Crystal; System; Method; Remark; Arrhenius activation energy for product desorption into the gas phase at 250 °C [eV]; log10 of the desorption rate constant of the gaseous product in s⁻¹ at 250 °C
amorphous SiO2 with a methylated surface, used as a model of SiOCH, having 2.8 Si-CH3 and 1.4 OH per square nanometer; reaction O-H* + SiMe3(OMe) → O-SiMe3* + MeOH (SiMe3(OMe) = methoxytrimethylsilane), 1.45 nm² surface unit cell, gas-phase pressure of 10 Pa; transition-state theory on ωB97M-V//r2SCAN+rVV10; "not checked against measurements; one patch of a glass that a learned potential made; the slab may have a lower form"; 0.36; 12.4
amorphous Si3N4 with 4.3 F and 4.3 NH per nm²; reaction N-H* + MoF6 → N-MoF5* + HF, 1.16 nm² cell, gas at 10 Pa; transition-state theory on optB88-vdW//r2SCAN+rVV10; "not checked against measurements; its edge-sharing tetrahedra may be unusually reactive; one patch of a glass that a learned potential made; the slab has a lower form; with estimated vibrations"; 0.36; 12.7